First-principles data

[r2SCAN+rVV10] rhombohedral Sc₂PTe₂ in R-3m, No. 166: reflectance (450 nm) = 33 %, reflectance (550 nm) = 28 %, reflectance (633 nm) = 32 %, reflectance (650 nm) = 35 %
[DFT (r2SCAN)] orthorhombic aluminum molybdate: mean Bader charge (Al) = 2.62 e, mean Bader charge (Mo) = 2.80 e, mean Bader charge (O) = -1.14 e
[DFT (r2SCAN)] orthorhombic AuPdCaSr in Amm2, No. 38: elastic constant (C44) = 20.0 GPa, elastic constant (C55) = 28.0 GPa, elastic constant (C66) = 29.6 GPa
[DFT (r2SCAN)] tetragonal Ti₂Bi₂Sr₂OF₂ in I4/mmm, No. 139 (remark: metallic, and in good metals electrons carry most of the heat): bulk over shear modulus = 1.71, longitudinal sound speed = 4.24 km/s, transverse sound speed = 2.43 km/s, mean sound speed = 2.70 km/s, Debye temperature = 294 K, minimum lattice thermal conductivity = 0.68 W/(m K)